amorphous 1:1:2 indium-gallium-zinc oxide, H atom (neighbours Zn at 1.69 Å (which has 3 O), In at 1.80 Å (4 O); nearest O at 2.59 and 2.70 Å) at an O vacancy holding two H (charge 0; as two H on metals; the missing O was bonded to 3 In and 1 Zn; nearest metals In at 2.1 Å, Zn at 2.3 Å, In at 2.5 Å, In at 2.6 Å and Zn at 3.4 Å) | LAK on r2SCAN geometries (remark: such values missed their lab check, which had only other elements; a learned potential made the glass; includes a lasting rearrangement of the glass) | nuclear quadrupole coupling constant C_Q of ²H: 0.063 MHz | asymmetry parameter of the nuclear quadrupole interaction: 0.47
a-InGaZnO₄ (low density, 5.53 g/cc), H atom (neighbours Ga at 1.63 Å (which has 3 O), In at 1.90 Å (4 O); nearest O at 2.64 and 2.70 Å) at an O vacancy holding one H (charge -1; as H on metal; the missing O was bonded to 1 In and 2 Ga; nearest metals Ga at 1.6 Å, In at 2.1 Å, Ga at 2.5 Å, Zn at 3.4 Å and In at 3.5 Å) | HSE06 on r2SCAN geometries (remark: such values missed their lab check, which had only other elements; a learned potential made the glass; metals trap two of the electrons, and in HSE06 such forms are almost never as stable as charge +1; includes a lasting rearrangement of the glass) | nuclear quadrupole coupling constant C_Q of ²H: 0.091 MHz | asymmetry parameter of the nuclear quadrupole interaction: 0.16
amorphous In-Ga oxide (In:Ga = 1:1), H atom (of a hydroxyl; nearest O at 0.981 and 1.78 Å; its O has In at 2.07 Å (which has 4 O), In at 2.18 Å (5 O)) at interstitial H (charge +1; as a hydroxyl; nearest metals In at 2.6 Å, In at 2.7 Å, Ga at 2.8 Å, In at 2.8 Å and Ga at 2.9 Å) | LAK on r2SCAN geometries (remark: such values missed their lab check, which had only other elements; a learned potential made the glass) | nuclear quadrupole coupling constant C_Q of ²H: 0.239 MHz | asymmetry parameter of the nuclear quadrupole interaction: 0.07
amorphous 3:1:2 indium-gallium-zinc oxide, H atom (of a hydroxyl; nearest O at 0.980 and 2.00 Å; its O has Zn at 1.94 Å (which has 4 O), In at 2.23 Å (6 O), Ga at 2.33 Å (5 O)) at interstitial H (charge -1; as a hydroxyl; nearest metals Zn at 2.5 Å, Ga at 2.9 Å, In at 2.9 Å, Ga at 2.9 Å and In at 3.0 Å) | HSE06 on r2SCAN geometries (remark: such values missed their lab check, which had only other elements; a learned potential made the glass; it may ionize in a larger cell; metals trap two of the electrons, and in HSE06 such forms are almost never as stable as charge +1) | nuclear quadrupole coupling constant C_Q of ²H: 0.253 MHz | asymmetry parameter of the nuclear quadrupole interaction: 0.01
amorphous 1:3:6 indium-gallium-zinc oxide, H atom (neighbours In at 2.04 Å (which has 5 O), In at 2.05 Å (5 O); nearest O at 2.49 and 2.53 Å) at an O vacancy holding one H (charge +1; as H on metal; the missing O was bonded to 2 In, 1 Ga and 1 Zn; nearest metals In at 1.8 Å, Zn at 2.2 Å, Ga at 2.2 Å, In at 2.5 Å and Zn at 3.4 Å) | HSE06 on r2SCAN geometries (remark: such values missed their lab check, which had only other elements; a learned potential made the glass; includes a lasting rearrangement of the glass; the sign means little, as η is near 1) | nuclear quadrupole coupling constant C_Q of ²H: 0.027 MHz | asymmetry parameter of the nuclear quadrupole interaction: 0.89
amorphous 4:1:1 indium-gallium-zinc oxide, H atom (neighbours In at 2.05 Å (which has 5 O), In at 2.14 Å (5 O), In at 2.22 Å (5 O); nearest O at 2.65 and 2.65 Å) at an O vacancy holding two H (charge +2; as one H on metal and a hydroxyl; the missing O was bonded to 3 In and 1 Ga; nearest metals In at 2.2 Å, In at 2.2 Å, In at 2.3 Å, Ga at 2.4 Å and In at 3.1 Å) | LAK on r2SCAN geometries (remark: such values missed their lab check, which had only other elements; a learned potential made the glass) | nuclear quadrupole coupling constant C_Q of ²H: 0.025 MHz | asymmetry parameter of the nuclear quadrupole interaction: 0.77
amorphous In-Zn-O with In:Zn = 5:1, H atom (neighbours Zn at 1.73 Å (which has 3 O), In at 1.95 Å (5 O); nearest O at 2.72 and 2.74 Å) at an O vacancy holding two H (charge +2; as one H on metal and a hydroxyl; the missing O was bonded to 4 In and 1 Zn; nearest metals Zn at 2.0 Å, In at 2.3 Å, In at 2.6 Å, In at 2.7 Å and In at 2.8 Å) | LAK on r2SCAN geometries (remark: such values missed their lab check, which had only other elements; a learned potential made the glass) | nuclear quadrupole coupling constant C_Q of ²H: 0.045 MHz | asymmetry parameter of the nuclear quadrupole interaction: 0.61
amorphous In-Zn-O with In:Zn = 1:5, H atom (neighbours In at 1.80 Å (which has 4 O), In at 1.90 Å (5 O); nearest O at 2.52 and 2.71 Å) at an O vacancy holding two H (charge 0; as two H on metals; the missing O was bonded to 3 In; nearest metals In at 2.0 Å, In at 2.3 Å, In at 2.8 Å, Zn at 3.5 Å and Zn at 3.6 Å) | HSE06 on r2SCAN geometries (remark: such values missed their lab check, which had only other elements; a learned potential made the glass) | nuclear quadrupole coupling constant C_Q of ²H: 0.088 MHz | asymmetry parameter of the nuclear quadrupole interaction: 0.06
amorphous 2:2:1 indium-gallium-zinc oxide, H atom (of a hydroxyl; nearest O at 0.997 and 1.73 Å; its O has Ga at 1.87 Å (which has 4 O), Ga at 2.05 Å (5 O)) at interstitial H (charge +1; as a hydroxyl; nearest metals Ga at 2.2 Å, Ga at 2.5 Å, Ga at 2.7 Å, In at 2.8 Å and Ga at 3.3 Å) | HSE06 on r2SCAN geometries (remark: such values missed their lab check, which had only other elements; a learned potential made the glass) | nuclear quadrupole coupling constant C_Q of ²H: 0.206 MHz | asymmetry parameter of the nuclear quadrupole interaction: 0.08
amorphous 5:1:6 indium-gallium-zinc oxide, H atom (of a hydroxyl; nearest O at 0.972 and 2.39 Å; its O has Zn at 2.12 Å (which has 4 O), Zn at 2.18 Å (4 O), In at 2.22 Å (5 O)) at interstitial H (charge +1; as a hydroxyl; nearest metals Zn at 2.5 Å, Zn at 2.6 Å, In at 2.7 Å, In at 3.0 Å and Zn at 3.3 Å) | r2SCAN (remark: such values missed their lab check, which had only other elements; a learned potential made the glass) | nuclear quadrupole coupling constant C_Q of ²H: 0.286 MHz | asymmetry parameter of the nuclear quadrupole interaction: 0.01
non-crystalline In₂O₃, H atom (neighbours In at 1.82 Å (which has 4 O), In at 1.86 Å (5 O); nearest O at 2.43 and 2.60 Å) at interstitial H (charge -1; as H on metal; nearest metals In at 1.8 Å, In at 1.9 Å, In at 3.2 Å, In at 3.3 Å and In at 3.4 Å) | r2SCAN (remark: such values missed their lab check, which had only other elements; a learned potential made the glass; usually not the lowest form at this charge; includes a lasting rearrangement of the glass) | nuclear quadrupole coupling constant C_Q of ²H: 0.084 MHz | asymmetry parameter of the nuclear quadrupole interaction: 0.09
amorphous 3:1:1 indium-gallium-zinc oxide, H atom (of a hydroxyl; nearest O at 0.969 and 2.37 Å; its O has In at 2.14 Å (which has 6 O), In at 2.34 Å (6 O), In at 2.43 Å (5 O)) at interstitial H (charge +1; as a hydroxyl; nearest metals In at 2.5 Å, In at 2.8 Å, In at 2.9 Å, In at 3.1 Å and In at 3.1 Å) | HSE06 on r2SCAN geometries (remark: such values missed their lab check, which had only other elements; a learned potential made the glass) | nuclear quadrupole coupling constant C_Q of ²H: 0.293 MHz | asymmetry parameter of the nuclear quadrupole interaction: 0.04
amorphous 2:1:2 indium-gallium-zinc oxide, H atom (of a hydroxyl; nearest O at 0.983 and 1.97 Å; its O has Ga at 2.00 Å (which has 5 O), In at 2.22 Å (6 O), In at 2.26 Å (5 O)) at interstitial H (charge -1; as a hydroxyl; nearest metals Ga at 2.3 Å, In at 2.4 Å, Zn at 2.7 Å, In at 2.7 Å and Zn at 2.8 Å) | r2SCAN (remark: such values missed their lab check, which had only other elements; a learned potential made the glass; it may ionize in a larger cell; metals trap two of the electrons, and in HSE06 such forms are almost never as stable as charge +1) | nuclear quadrupole coupling constant C_Q of ²H: 0.243 MHz | asymmetry parameter of the nuclear quadrupole interaction: 0.01
amorphous In-Ga-Zn oxide (In:Ga:Zn = 10:1:1), H atom (of a hydroxyl; nearest O at 1.002 and 1.64 Å; its O has In at 2.12 Å (which has 6 O), In at 2.27 Å (5 O), In at 2.31 Å (6 O)) at interstitial H (charge +1; as a hydroxyl; nearest metals In at 2.7 Å, In at 2.7 Å, In at 2.8 Å, In at 2.8 Å and In at 2.9 Å) | LAK on r2SCAN geometries (remark: such values missed their lab check, which had only other elements; a learned potential made the glass) | nuclear quadrupole coupling constant C_Q of ²H: 0.185 MHz | asymmetry parameter of the nuclear quadrupole interaction: 0.02
amorphous In-Ga-O with In:Ga = 2:1, H atom (neighbours In at 1.83 Å (which has 4 O), In at 1.98 Å (5 O); nearest O at 2.64 and 2.66 Å) at an O vacancy holding one H (charge +1; as H on metal; the missing O was bonded to 2 In and 1 Ga; nearest metals Ga at 1.9 Å, In at 2.0 Å, In at 2.1 Å, Ga at 3.4 Å and In at 3.6 Å) | HSE06 on r2SCAN geometries (remark: such values missed their lab check, which had only other elements; a learned potential made the glass) | nuclear quadrupole coupling constant C_Q of ²H: 0.074 MHz | asymmetry parameter of the nuclear quadrupole interaction: 0.11
amorphous 2:1:1 indium-gallium-zinc oxide, H atom (neighbours Zn at 1.72 Å (which has 3 O), In at 1.80 Å (4 O); nearest O at 2.48 and 2.63 Å) at an O vacancy holding two H (charge +2; as one H on metal and a hydroxyl; the missing O was bonded to 1 In, 1 Ga and 2 Zn; nearest metals In at 1.8 Å, Zn at 2.0 Å, Zn at 2.2 Å, Ga at 2.4 Å and Zn at 3.6 Å) | LAK on r2SCAN geometries (remark: such values missed their lab check, which had only other elements; a learned potential made the glass) | nuclear quadrupole coupling constant C_Q of ²H: 0.086 MHz | asymmetry parameter of the nuclear quadrupole interaction: 0.07